Simulation summary

TiWO5 (space group Amm2) by GGA-PBE (remark: doubtful: the average over energy may be far from the value at the Fermi level itself, and can even change the other way) → DOS within ~0.2 eV of EF 0.083 states/eV per atom